DFT results

| Crystal | System | Functional | Remark | Activation energy from the start of the reaction path [eV] |
|---|---|---|---|---|
| H-covered Si(001)-2×1 with rebonded SB steps | reaction H(g) + H* → H2(g) (abstraction by a radical) at a surface Si atom that is rebonded to a step, 4.73 nm² cell | r2SCAN+rVV10 | this method missed its lab check on barriers; no saddle was found | 0.00 |